optB86b-vdW predicts that trigonal NbV2Au9 (P-3m1, #164) (remark: doubtful: it includes the strain energy of another functional's geometry) has an enthalpy of mixing ΔH_mix from the Pm-3m end members VAu3 and NbAu3 of -0.799 meV atom⁻¹.